- CdSn₄Te₅ [I4/mmm]: revTPSS (remark: doubtful: it includes the strain energy of another functional's geometry) enthalpy of formation -0.31 eV/atom
- GeMg₂N₄Si [I-4]: r²SCAN+D3(BJ)-ATM enthalpy of formation -1.07 eV/atom
- K2GeSeTe [P21/m]: optB88-vdW (remark: doubtful: it includes the strain energy of another functional's geometry) enthalpy of formation -0.82 eV/atom
- In₇Ni₄Sn [P-43m]: GGA-PBEsol enthalpy of formation -0.17 eV/atom
- Au₂SbSc [I4/mmm]: PET-MAD-S 1.6 (machine-learned potential) enthalpy of formation -0.57 eV/atom
- HgMg₄STe₄ [R3m]: SOGGA enthalpy of formation -0.69 eV/atom
- BaGa2Se4 [I4/m]: MACE-MPA-0 (machine-learned potential) enthalpy of formation -1.05 eV/atom
- BaNi₂Si [Pmmn]: r²SCAN enthalpy of formation -0.47 eV/atom
- BaI₆K₂Sn [R3]: r²SCAN enthalpy of formation -1.58 eV/atom
- CsLiMgO2 [C2/m]: r²SCAN+rVV10 enthalpy of formation -2.13 eV/atom
- AlGa₂InSb₄ [Cm]: PET-OMAD-S (machine-learned potential) enthalpy of formation -0.10 eV/atom
- CoNi₄ [Immm]: GGA-PBEsol enthalpy of formation 0.00 eV/atom
- CuMo₃ [Cmmm]: AM05 enthalpy of formation 0.16 eV/atom
- Sr3In2SnGe [Imm2]: LDA (remark: doubtful: it includes the strain energy of another functional's geometry) enthalpy of formation -0.58 eV/atom
- Au₆Cu [P4/mmm]: SOGGA enthalpy of formation 0.09 eV/atom
- YAg3Ge [P4mm]: r²SCAN+SOC enthalpy of formation -0.25 eV/atom
- Zn3NCl2I [Pm]: r²SCAN (remark: doubtful: it includes the strain energy of another functional's geometry) enthalpy of formation -0.76 eV/atom
- ClHgI₂ [P1]: PET-MAD-S 1.6+D3(BJ) (machine-learned potential) enthalpy of formation -0.60 eV/atom
- As₄NbSe₄Ta₃ [Pm]: GGA-PBEsol enthalpy of formation -0.45 eV/atom
- Cl₄Cu₂Zn [P-42m]: OFR2 enthalpy of formation -0.80 eV/atom
- ordered Sc₀.₈Ga₀.₂N [C2/m]: HSE enthalpy of formation -1.66 eV/atom
- Na2AgCuTe2 [P-6m2]: GGA-PBEsol enthalpy of formation -0.44 eV/atom
- CuLa₂Si [Fm-3m]: r²SCAN+D3(BJ) enthalpy of formation -0.40 eV/atom
- Ga3AlAs2Sb2 [P3m1]: r²SCAN enthalpy of formation -0.34 eV/atom
- Mg₅Se₃Te₃Zn [R3]: r²SCAN enthalpy of formation -1.16 eV/atom
- CsLi₂NaSe₂ [P4mm]: mBEEF enthalpy of formation -1.30 eV/atom
- AsNiTa [P-62m]: MACE-MPA-0 (machine-learned potential) enthalpy of formation -0.35 eV/atom
- CdS₆Sn₅ [C2/m]: HSE enthalpy of formation -0.39 eV/atom
- AgCl₆IrK₂ [P-3m1]: LDA (remark: doubtful: it includes the strain energy of another functional's geometry) enthalpy of formation -1.22 eV/atom
- As₄Zr₃ [I-43d]: rev-vdW-DF2 (remark: doubtful: it includes the strain energy of another functional's geometry) enthalpy of formation -0.97 eV/atom
- Ba3Sc2ZrS9 [P-3m1]: HSE enthalpy of formation -1.89 eV/atom
- La4Ga4SeS [C2/m]: rev-vdW-DF2 (remark: doubtful: it includes the strain energy of another functional's geometry) enthalpy of formation -1.33 eV/atom